Computed values

| crystal | system | theory | remark | log10 of the relative uptake rate on Mo(110) versus SiO2 at 150 °C | log10 of the relative uptake rate on Mo(110) versus SiO2 at 250 °C |
|---|---|---|---|---|---|
| clean Mo(110) compared with amorphous SiO2 with an OH density of 4.1 nm⁻² | initial uptake of Mo(C6H6)2 after the inhibitor bis(dimethylamino)dimethylsilane (100 Pa; a layer with a one-molecule gap in each cell wherever it stays), precursor at 10 Pa | transition-state theory on optB88-vdW//r2SCAN+rVV10 (no better than guessing on published processes) | r2SCAN+rVV10 missed its lab check on sticking probabilities; first steps on ideal surfaces, not a film's selectivity; one patch of a glass that a learned potential made; the slab has a lower form; this approach missed its lab check on selectivity; uptake on Mo(110) may be too high; uptake on SiO2 is rough | 14.8 | 12.9 |